HSE06 (relaxed in HSE06) run on interstitial O in amorphous InGaZnO4 (cooled at 3 K/ps), at a site where it rests at charge 0 as a peroxide ion, with O bonded to Zn at 1.97 Å, Ga at 2.11 Å, In at 2.29 Å, and O bonded to Zn at 2.08 Å, Zn at 2.14 Å (remark: a learned potential made the glass; not checked against measurements, and a related check on crystals missed; the RPA puts such levels lower in energy; one site in one model; includes a lasting rearrangement of the glass) finished: (2−/0) CTL below the CBM = 1.06 eV